Calculations on AlBAsSb (Pmm2) with PBEsol yield a K_0 of 80 GPa.
With PBEsol, we obtain for hexagonal intermetallic SrPdCu₄ (P6̄m2) a K_0 of 105 GPa.